HSE06 ΔSCF on r2SCAN geometries gives the F_O–H_i pair in anatase TiO2 [I4_1/amd, no. 141] (charge +2, atom: Ti with 5 O at 1.87 to 1.94 Å and 1 F at 2.22 Å, 2.2 Å from the defect) (remark: such values missed their lab check, which had only other elements) a Ti 2p core-level shift (CLS) referenced to the ideal bulk crystal of 0.23 eV.

PBEsol ΔSCF on r2SCAN geometries predicts that a Ti atom (bonded to 4 N at 2.02 to 2.20 Å and 2 O at 2.07 to 2.23 Å; 2.2 Å from the defect's centre; in the electrode's outer plane) at an N vacancy (in the electrode's outer plane) in a stack of TiN(001)/a-HfO2/TiN(001) stack with 5.2 extra O atoms per nm² (remark: atoms' shifts narrowly missed their lab check; one small model of the interface; the stack has a lower, rebuilt form; atoms move off their sites) has a defect-induced shift in the Ti 2p binding energy of the same atom of -0.05 eV, an initial-state component of the Ti 2p CLS vs. the same atom in the defect-free cell of 0.43 eV and a Ti 2p chemical shift due to final-state effects, relative to the same atom in the defect-free system of -0.48 eV.

PBEsol ΔSCF on r2SCAN geometries predicts that the V_O–V_Sr pair in antiferrodistortive SrTiO3 (charge 0, on the O site with 2 Ti at 1.96 Å and 4 Sr at 2.67 to 2.85 Å, atom: Ti with 5 O at 1.78 to 1.97 Å, 2.1 Å from the defect) (remark: such values missed their lab check, which had only other elements) has a Ti 2p core-level shift (CLS) referenced to the ideal bulk crystal of -0.22 eV.